We ran r2SCAN+rVV10 on TiO2:Gd,H (rutile, 1 Gd_Ti + 1 H_i in 16 f.u.) (relaxed to zero stress, lowest-energy configuration sampled, SG P1) (remark: not checked against measurements; the rutile cell can't hold a distortion that may lower it) and found that its average Ti–ligand bond length is 1.950 Å, its shortest Ti–X bond (X = any bonded atom) is 1.838 Å, its effective number of nearest neighbors around Ti is 5.7, its largest deviation of Ti from its ideal lattice site is 0.22 Å, its average Gd–ligand bond length is 2.221 Å and its shortest Gd–X bond (X = any bonded atom) is 2.175 Å.

When an α-PbO2-type (TiO2)_16 cell with In occupying 1 and Sb occupying 1 of the Ti positions (relaxed to zero stress, lowest-energy configuration sampled, SG P1) is calculated with r2SCAN+rVV10 (remark: not checked against measurements; the α-PbO2-type cell's phonons weren't tested), the average Ti–ligand bond length is 1.942 Å, the effective number of nearest neighbors around Ti is 5.5, the average Sb–ligand bond length is 1.976 Å, the effective number of nearest neighbors around Sb is 6, the average In–ligand bond length is 2.117 Å and the effective number of nearest neighbors around In is 5.8.